First-principles data

We ran transition-state theory on RPBE with r2SCAN+rVV10's prefactor on a nitrogen adatom on molybdenum (110) (remark: the same calculation in r2SCAN+rVV10 missed its lab check on barriers) and found that its rate per path of hopping in the easiest direction (25 °C) is 20 s⁻¹, its rate per path of hopping in the easiest direction (100 °C) is 4100 s⁻¹, its rate per path of hopping in the easiest direction (250 °C) is 1.8e+06 s⁻¹ and its rate per path of hopping in the easiest direction (400 °C) is 5.1e+07 s⁻¹.
When an O interstitial in AlSb (aluminum antimonide) (F4̄3m) (defect charge of -2) is calculated with r²SCAN, the on-site force constant of O (softest direction) is 4.7 eV/Å², the on-site force constant of O (intermediate direction) is 17.4 eV/Å² and the on-site force constant of O (stiffest direction) is 17.4 eV/Å².
When tetragonal (P42/nmc) Hf0.5Zr0.5O2 with La on 6.25% of the cation sites and compensating vacancies on 1.56% of the O sites (clamped to the polar phase's (111) plane at 0% biaxial strain, in its own lowest orientation, one quasi-random Hf15Zr15La2O63 cell) is calculated with r2SCAN+rVV10 (remark: not checked against measurements; the tetragonal cell is distorted, and is tetragonal only on average), the calculated band gap (counting any defect levels) is 4.45 eV.
When an O atom (bonded to 1 In and 3 Zn; 2.80 Å from the defect) at interstitial H (charge +1; as a hydroxyl; nearest metals Ga at 2.4 Å, Ga at 2.4 Å, Zn at 2.4 Å, Ga at 2.7 Å and Zn at 2.9 Å) in amorphous multicomponent oxide with In, Ga and Zn cations in a mole ratio of 1:2:1 is calculated with LAK on r2SCAN geometries (remark: such values missed their lab check; a learned potential made the glass), the quadrupole coupling C_Q of ¹⁷O is 1.17 MHz.
We ran LC-ωPBE on a Si₂Ge≡Si• defect at a HfO₂/SiO₂ dielectric on Si₀.₅Ge₀.₅(001) pseudomorphic to Si (0.6 Å into the Si0.5Ge0.5 from interface 4, the lower (001) face of Si0.5Ge0.5 against SiO2, total charge 0, reaction: Si• + H2 → Si-H + H) (remark: one path at one site in one model; the released atom ends up bonded, not free; the products have a lower arrangement; the same calculation in HSE06 missed its lab check) and found that its reaction energy (final less initial state) is 0.35 eV.
When gaseous TaF4(NCMe) (name: (acetonitrile)tetrafluorotantalum) is calculated with ωB97M-V//ωB97X-D3(BJ) (remark: not checked against measurements), the adiabatic ionization energy is 6.09 eV.
When Sc₃P (Pnma) is calculated with rev-vdW-DF2 (remark: not checked against measurements), the formation energy (from solid Sc and black phosphorus) is -0.85 eV per atom.
When an interstitial O2 molecule in amorphous In-Ga-Zn oxide (In:Ga:Zn = 3:1:2) is calculated with HISS (remark: a learned potential made the glass; not checked against measurements, and a related check on crystals missed), the standard deviation over sites beside voids of the transition level (0/-2) is 0.39 eV, the standard deviation over sites beside voids of the transition level (0/-1) is 0.63 eV and the standard deviation over sites beside voids of the transition level (-1/-2) is 0.43 eV.
When the reaction Ru(dmbd)(CO)2* + H2 → RuH(CO)2(dmbd·H)* (and then RuC8H12O2 leaves to the gas) on amorphous TiO₂ slab with a coverage of 4.1 OH nm⁻², holding the Ru(dmbd)(CO)₂ fragment left when Ru(dmbd)(CO)₃ loses CO (surface cell area 1.46 nm², p = 10 Pa) is calculated with transition-state theory on rev-vdW-DF2//r2SCAN+rVV10 (remark: not checked against measurements; a lower path may exist; an upper limit; one patch of a glass that a learned potential made; the saddle may be that of another motion), the log10 of the net rate per site in s⁻¹, ignoring competing reactions (150 °C) is -2.1, the log10 of the net rate per site in s⁻¹, ignoring competing reactions (250 °C) is -0.6, the log10 of the net rate per site in s⁻¹, ignoring competing reactions (350 °C) is 0.4 and the log10 of the net rate per site in s⁻¹, ignoring competing reactions (450 °C) is 1.1.
When the etch step (*N)SiF3 + H2O(g) → *NH + SiF3(OH)(g) (H2O breaking the last Si-N back bond; once the site has reacted with 2 HF; the site also has a dative bond) on beta-Si₃N₄ (0001) surface bearing 6.0 NH₂ and 6.0 NH per nm² (simulation cell with a 1.50 nm² cross-section parallel to the surface) is calculated with RPBE//r2SCAN+rVV10 (remark: not checked against measurements; the reference surface relaxed to a lower form), the adsorption energy before reaction (negative if bound) is -0.06 eV, the reaction energy (from the separated reactants to the separated products) is -0.69 eV, the reaction energy (from the separated reactants to the adsorbed products, before desorption) is -0.76 eV and the desorption energy of the gaseous product is 0.07 eV.
We ran PBE0-D3(BJ)//ωB97X-D3(BJ) on the gas-phase dissociative electron attachment e⁻ + AsHEt → AsEt + H⁻ (remark: not checked against measurements) and found that its thermochemical threshold energy at 0 K is 2.26 eV.
When wurtzite Al0.67Sc0.33N with Y on 16.7% of the cation sites (stress-free, one quasi-random Al24Sc16Y8N48 cell, lowest unconstrained path found for polarization reversal in 48 formula units) is calculated with r2SCAN+rVV10 (remark: not checked against measurements), the switching barrier is 42.7 meV per formula unit.
We ran r²SCAN on tetragonal (P42/nmc) ZrO2 with Al on 3.12% of the cation sites and F on 1.56% of the anion sites (stress-free, one quasi-random Zr31AlO63F cell) (remark: not checked against measurements) and found that its shortest edge of the pseudocubic cell is 5.087 Å, its middle edge of the pseudocubic cell is 5.087 Å and its longest edge of the pseudocubic cell is 5.227 Å.
We ran CCSD(T)//ωB97X-D3(BJ) on the gas-phase dissociation BrF2 → BrF + F (remark: not checked against measurements) and found that its bond dissociation energy at 0 K is 1.16 eV.
We ran PW6B95-D3(BJ)//ωB97X-D3(BJ) on the reactant complex of the gas-phase abstraction Ir(EtCp)(chd) + OH → Ir(cyclo[CH2CHCHCHCHCH])(EtCp) + H2O (doublet; chd: 1,3-cyclohexadiene) (remark: not checked against measurements) and found that its enthalpy at 298 K relative to the separated reactants is -112.0 kJ/mol.
When the band of the scissor of NH2 bonded to Al (6 modes per cell) on NH₂/H-terminated AlN(101̄0) (one NH₂ on each surface Al, one H on each surface N) (cell covering 0.9 square nanometres) is calculated with rev-vdW-DF2 (remark: not checked against measurements), the infrared intensity (per cell, field normal to the surface) is 97 km/mol.
When gaseous Mo(NtBu)H2 (name: (tert-butylimido)dihydridomolybdenum) is calculated with binary-encounter-Bethe (BEB) theory on Hartree-Fock orbitals with an ωB97M-V threshold (remark: not checked against measurements; Hartree-Fock's electronic state may differ from DFT's), the total electron-impact ionization cross section at 10 eV is 0.236 Å², the total electron-impact ionization cross section at 12 eV is 0.784 Å², the total electron-impact ionization cross section at 15 eV is 2.49 Å², the total electron-impact ionization cross section at 20 eV is 6.40 Å², the total electron-impact ionization cross section at 30 eV is 12.0 Å² and the total electron-impact ionization cross section at 50 eV is 16.5 Å².
We ran LAK on r2SCAN geometries on a Ga atom (neighbours O at 1.84, 1.86, 1.87 and 1.88 Å; nearest metal Zn at 2.97 Å; 4.47 Å from the defect) at an O vacancy (charge +1; the missing O was bonded to 1 Ga and 2 Zn; nearest metals Ga at 1.6 Å, Zn at 2.0 Å, Zn at 2.4 Å, Ga at 2.7 Å and Ga at 2.7 Å) in InGaZnO₄ quenched into the amorphous state at 270 K ps⁻¹ (remark: not checked against measurements; a learned potential made the glass; the isotropic part lacks core polarization; this form is never the stable one in HSE06) and found that its isotropic ⁶⁹Ga hyperfine coupling is 78.4 MHz, its principal ⁶⁹Ga hyperfine value (smallest in size) is 74.9 MHz, its principal ⁶⁹Ga hyperfine value (middle in size) is 75.6 MHz and its principal ⁶⁹Ga hyperfine value (largest in size) is 84.8 MHz.
When gaseous Fe(CO)4 (name: tetracarbonyliron) is calculated with binary-encounter-Bethe (BEB) theory on Hartree-Fock orbitals with an ωB97M-V threshold (remark: not checked against measurements; Hartree-Fock's electronic state may differ from DFT's; a ground state's spin is unsure), the total electron-impact ionization cross section at 50 eV is 10.5 Å², the total electron-impact ionization cross section at 70 eV is 12.0 Å², the total electron-impact ionization cross section at 100 eV is 12.6 Å², the total electron-impact ionization cross section at 200 eV is 11.3 Å², the total electron-impact ionization cross section at 500 eV is 7.35 Å² and the total electron-impact ionization cross section at 1000 eV is 4.66 Å².
When reacted Cr(CO)6 (split into C5CrO5 (on Cu) and CO (on Cu)) on Cu(111) (clean surface) (adsorption density 1.14 nm⁻²) is calculated with r2SCAN on r2SCAN+rVV10 geometries (remark: other products may be lower), the work function with the adsorbate is 5.32 eV.
When B on a lattice site complexed with a Mn interstitial in c-silicon (lowest-energy configuration for each charge state) is calculated with HSE06, the transition level above the valence band top at a hydrostatic volume change of -1.5% (+1/0) is 0.732 eV, the transition level above the valence band top at a hydrostatic volume change of +1.5% (+1/0) is 0.799 eV, the transition level above the valence band top at -2% biaxial strain in the (001) plane in the most favourable orientation (+1/0) is 0.584 eV, the transition level above the valence band top at +2% biaxial strain in the (001) plane in the most favourable orientation (+1/0) is 0.620 eV, the transition level above the valence band top at -1% strain under uniaxial stress along [110] in the most favourable orientation (+1/0) is 0.676 eV and the transition level above the valence band top at +1% strain under uniaxial stress along [110] in the most favourable orientation (+1/0) is 0.732 eV.
We ran PBEsol on r2SCAN geometries on In on Cd's site at the intrinsic stacking fault on (111) in CdTe (F-43m) (charge +1) (remark: not checked against measurements) and found that its segregation energy (on the site nearest the fault plane, negative if bound, from the side of the polar fault on which the guest's energy is lower) is 0.005 eV and its segregation energy (on the lowest site near the fault, negative if bound, from the side of the polar fault on which the guest's energy is lower) is 0.002 eV.
We ran HSE06 on r2SCAN+rVV10 geometries on an interstitial O at the 180° domain wall on (010) in polar orthorhombic (Pca21) Hf0.5Zr0.5O2 (same tetragonal pattern in both domains, no polar-layer offset, cation species alternating by plane along [001], defect charge -2, site (0, 0, 0.5) of the nonpolar parent cell, wall area per defect 53 Å²) (remark: not checked against measurements; the defect partly reverses its neighbours; the defect changes its form as the wall passes; uncorrected for its images' field, which can attract the wall) and found that its size of its energy difference between the two domains is 0.002 eV.
When an interface-adjacent O vacancy in the SiO₂/4H-SiC(112̄0) heterostructure (d = 4.9 Å from interface 1 into a-SiO₂, local coordination 2 × Si) is calculated with HISS (remark: one site in one model; a metastable level in HSE06; not converged with the cell's size; the same calculation in HSE06 missed its lab check), the transition level above valence band of 4H-SiC (+2/+1) is 2.47 eV.
We ran HSE06-D3(BJ)//r2SCAN+rVV10 on the reaction HfI4 → HfI3* + I* on hydroxylated ZrO₂(1̄11) in the monoclinic phase, with 4.5 bridging OH/nm² (cell footprint 1.33 nm²) (remark: r2SCAN+rVV10 missed its lab check on barriers; includes a rearrangement of the surface) and found that its activation barrier (from the adsorbed state) is 0.47 eV.
When the electron-induced breakup of a free Ga(CF₃) molecule into atomic gallium, the CF₃⁺ cation and 2 outgoing electrons is calculated with B2GP-PLYP-D3(BJ)//ωB97X-D3(BJ) (remark: not checked against measurements), the thermochemical threshold energy at 0 K is 11.82 eV.
When Ni₄LuB (P6/mmm) is calculated with r²SCAN (remark: not checked against measurements), the electron-phonon coupling constant λ is 0.240, the transport electron-phonon coupling constant λ_tr (along a) is 0.226, the transport electron-phonon coupling constant λ_tr (along c) is 0.243 and the logarithmic average phonon energy ω_log is 18.1 meV.
When aqueous-phase Si–Ge bond scission in the SiGe cluster model SiH₂(GeH₃)-GeH₃ by HF in the presence of HCl (direct mechanism with no adduct intermediate, 3 additional explicit waters, preformed etchant complex at 1 mol/L) is calculated with r2SCAN-D4/SMD//B3LYP-D4 (remark: this method missed its lab check; ωB97M-V's barriers for Ge and SiGe are far above those from measured etch rates), the Gibbs energy barrier at 25 °C (largest rise from the reactants or any minimum reached first) is 116.6 kJ/mol and the log10 of the Eyring rate per bond in s⁻¹ (25 °C, 1 mol/L of preassociated etchant) is -7.6.
We ran ωB97X-D3(BJ) on gaseous RhMe(CO)4 (name: tetracarbonyl(methyl)rhodium) and found that its Hirshfeld charge on the Rh atom is 0.21 e, its Hirshfeld charge on the methyl ligand is -0.15 e, its least positive Hirshfeld charge on one carbonyl ligand is -0.02 e and its most positive Hirshfeld charge on one carbonyl ligand is 0.00 e.
We ran spin-polarized r2SCAN+rVV10 on geometries relaxed without spin on a shorted capacitor of polar (Pca21) HfO2 (001) between Ti-ended TiN(111) electrodes (8 cation planes thick, rock-salt TiN strained to fit the film, abrupt single-domain model, polarization counted from cubic fluorite) (remark: the same calculation in HSE06 missed its lab check) and found that its electron barrier (interface that the polarization points away from) is 1.15 eV, its electron barrier (interface that the polarization points toward) is 1.17 eV, its hole barrier (interface that the polarization points away from) is 3.82 eV and its hole barrier (interface that the polarization points toward) is 3.80 eV.
When the gas-phase dissociative ionization e⁻ + AlBr3(SMe2) → AlBr2(SMe2)⁺ + Br + 2 e⁻ is calculated with CCSD(T)//ωB97X-D3(BJ) (remark: not checked against measurements), the thermochemical threshold energy at 0 K is 10.43 eV.
We ran r²SCAN on Al–vacancy pair on the Y sublattice in YAl₃ (P6₃/mmc) (remark: not checked against measurements) and found that its binding energy (positive if they attract) (Y vacancy and Al on Y's site) is 0.18 eV.